{"compound": "Si2H6(ads) → 2 SiH3(ads) on Mo(110) with 7.1 preadsorbed F atoms per nm²", "system": "1.12 nm² cell", "method": "harmonic transition-state theory on rev-vdW-DF2", "remark": "this method missed its lab check on clean surfaces' barriers; the layer rearranges into a higher form than its reference, and a lower one may exist; further bonds break past the saddle", "log₁₀ of the reaction probability per gas-surface collision at 300 °C, without blocking by the layer": 0.0}